Computed values

| Formula | Case | Functional | Remark | Orders of magnitude by which uptake on W(110) is faster than on SiO$_{2}$ at 150 °C | Orders of magnitude by which uptake on W(110) is faster than on SiO$_{2}$ at 250 °C | Orders of magnitude by which uptake on W(110) is faster than on SiO$_{2}$ at 350 °C |
|---|---|---|---|---|---|---|
| bare W(110) vs. a-SiO$_{2}$ (4.1 OH/nm²) | initial uptake of (cyclopentadienyl)trimethoxohafnium with no inhibitor, at 10 Pa precursor | transition-state theory on optB88-vdW//r²SCAN+rVV10 (no better than guessing on published processes) | r2SCAN+rVV10 missed its lab check on sticking probabilities; first steps on ideal surfaces, not a film's selectivity; one patch of a glass that a learned potential made; the slab has a lower form; this approach missed its lab check on selectivity; uptake on W(110) may be too high | 0.0 | 0.0 | 0.1 |